{"formula": "H₂HfSe", "sg": "Pmn2₁, No. 31", "xc": "MACE-MPA-0 (machine-learned potential)", "E_form [eV/atom]": -0.81}
{"formula": "AuBiTe₂", "sg": "R3̄m, No. 166", "xc": "DFT (LDA)", "remark": "doubtful: it includes the strain energy of another functional's geometry", "E_form [eV/atom]": 0.10}
{"formula": "Ge₃P₄", "sg": "Fd3̄m, No. 227", "xc": "DFT-PBEsol", "E_form [eV/atom]": 0.22}
{"formula": "palladium monogermanide", "sg": "P4/nmm, No. 129", "xc": "DFT-PBEsol", "E_form [eV/atom]": -0.46}
{"formula": "MoN₂Ti₂V", "sg": "Imm2, No. 44", "xc": "TM", "remark": "doubtful: it includes the strain energy of another functional's geometry", "E_form [eV/atom]": -0.98}
{"formula": "CsKS2", "sg": "Imm2", "xc": "DFT-HSE06", "E_form [eV/atom]": -0.99}
{"formula": "InNiSn", "sg": "P4/nmm, No. 129", "xc": "MACE-MPA-0 (machine-learned potential)", "E_form [eV/atom]": -0.10}
{"formula": "SnGe3", "sg": "I-42d", "xc": "DFT-r2SCAN", "E_form [eV/atom]": 0.03}